When rhombohedral Al3In2N3P2 in R3m, rhombohedral is calculated with PET-OMAD-S (machine-learned potential), the G_Hill is 39.70 GPa, the Young's modulus E in the Hill approximation is 106.4 GPa, the c11 is 158.2 GPa, the c12 is 77.32 GPa, the c13 is 73.94 GPa and the c33 is 248.3 GPa. When tetragonal Cs2POF5 in I4mm, tetragonal is calculated with SevenNet-l3i5 (machine-learned potential), the G_Hill is 5.94 GPa, the Young's modulus E in the Hill approximation is 15.85 GPa, the c11 is 23.35 GPa, the c12 is 12.62 GPa, the c13 is 11.83 GPa and the c33 is 24.86 GPa. We ran PBEsol on SrPb2Br5Cl in Cm and found that its G_Hill is 5.38 GPa, its Young's modulus E in the Hill approximation is 13.90 GPa, its Hill-averaged Poisson ratio is 0.292, its polycrystalline longitudinal sound velocity is 1.885 km s⁻¹ and its polycrystalline shear wave velocity is 1.021 km s⁻¹. When orthorhombic AgLaOS in Cmme, orthorhombic is calculated with r2SCAN, the G_Hill is 26.94 GPa, the Young's modulus E in the Hill approximation is 72.45 GPa, the Hill-averaged Poisson ratio is 0.345, the polycrystalline longitudinal sound velocity is 4.274 km s⁻¹ and the polycrystalline shear wave velocity is 2.080 km s⁻¹.